Y2AlPbSi2 (P-1) | GGA-PBE | density of states within about 0.4 eV of the Fermi level: 0.431 states/eV per atom
CuAgCd (Cmcm) | GGA-PBE | density of states within about 0.4 eV of the Fermi level: 0.348 states/eV per atom
CaBe2Ge2 (P4/nmm), neutral Be_Ge center (4-fold site), 30-atom simulation cell | GGA-PBE | density of states within about 0.4 eV of the Fermi level: 0.185 states/eV per atom
α-MoB2, neutral Vac_Mo center, 24-atom simulation cell | r²SCAN | density of states within about 0.4 eV of the Fermi level: 0.437 states/eV per atom
ordered Sn0.125Si0.375Ge0.5 (R3m) | optB88-vdW | density of states within about 0.4 eV of the Fermi level: 0.076 states/eV per atom
NbW3S8 (Cm) | DFT-LDA (remark: doubtful) | density of states within about 0.4 eV of the Fermi level: 0.234 states/eV per atom
nickeline (NiAs) (P63/mmc) | DFT-LDA | density of states within about 0.4 eV of the Fermi level: 0.574 states/eV per atom
Hf2NbCN2 (Pmm2), O substituting for N (site 3 of 4), 12.5% O | GGA-PBEsol (remark: doubtful: the average over energy may be far from the value at the Fermi level itself, and can even change the other way) | density of states within about 0.4 eV of the Fermi level: 0.303 states/eV per atom